La4RhGe3 [Pmm2] / DFT (r2SCAN) / states at the Fermi level per eV per atom of its element (La 5d): 0.76 / states at the Fermi level per eV per atom of its element (La 4f): 0.092 / states at the Fermi level per eV per atom of its element (Rh 4d): 0.27 / states at the Fermi level per eV per atom of its element (Ge 4s): 0.033 / states at the Fermi level per eV per atom of its element (Ge 4p): 0.36
CePd2Al2 [P4/nmm] / DFT (r2SCAN) / states at the Fermi level per eV per atom of its element (Ce 5d): 0.95 / states at the Fermi level per eV per atom of its element (Ce 4f): 0.64 / states at the Fermi level per eV per atom of its element (Pd 4d): 0.21 / states at the Fermi level per eV per atom of its element (Al 3p): 0.64
Cu3Ga2 [C2/m] / DFT (r2SCAN) / states at the Fermi level per eV per atom of its element (Cu 3d): 0.094 / states at the Fermi level per eV per atom of its element (Ga 4s): 0.11 / states at the Fermi level per eV per atom of its element (Ga 4p): 0.30
Cs4Ag3F10 [I4/mmm] / DFT (r2SCAN) / states at the Fermi level per eV per atom of its element (Ag 4d): 0.72 / states at the Fermi level per eV per atom of its element (F 2p): 0.17
CaRhZnGe2 [I-4m2] / DFT (r2SCAN) / states at the Fermi level per eV per atom of its element (Ca 3d): 0.39 / states at the Fermi level per eV per atom of its element (Rh 4d): 0.91 / states at the Fermi level per eV per atom of its element (Zn 3d): 0.024 / states at the Fermi level per eV per atom of its element (Ge 4s): 0.047 / states at the Fermi level per eV per atom of its element (Ge 4p): 0.45
Zr2TiSe4 [C2/m] / DFT (r2SCAN) / states at the Fermi level per eV per atom of its element (Zr 4d): 0.78 / states at the Fermi level per eV per atom of its element (Ti 3d): 0.68 / states at the Fermi level per eV per atom of its element (Se 4p): 0.074
Sr2AgAu6Zn [C2/m] / DFT (r2SCAN) / states at the Fermi level per eV per atom of its element (Sr 4d): 0.42 / states at the Fermi level per eV per atom of its element (Ag 4d): 0.060 / states at the Fermi level per eV per atom of its element (Au 5d): 0.070 / states at the Fermi level per eV per atom of its element (Zn 3d): 0.011
Sr2PtScO6 [C2/m] / DFT (r2SCAN) / states at the Fermi level per eV per atom of its element (Sr 4d): 0.061 / states at the Fermi level per eV per atom of its element (Pt 5d): 1.36 / states at the Fermi level per eV per atom of its element (Sc 3d): 0.022 / states at the Fermi level per eV per atom of its element (O 2p): 0.37